DFT results

hybrid DFT (HSE06) gives ruthenium substituting for hafnium in m-HfO₂ (charge -1, spin 1/2, about C1 symmetry, nucleus: Ru with 6 O at 1.99 to 2.23 Å, part of the defect and with the most spin) (remark: transition-metal guests' couplings missed their lab check; the orbital term is left out, and may be large) a ¹⁰¹Ru isotropic hyperfine constant of 74.9 MHz and an axial HFC constant b for Ru-101 (A_parallel = a + 2b) of -29.7 MHz.